DFT results

- tetragonal LaSc4 (space group No. 87): MS1 atomic volume 27.3 A^3/atom
- monoclinic Zr2HfN (space group No. 5), ε_[100] = +1%, uniaxial: DFT (PBEsol) atomic volume 17.6 A^3/atom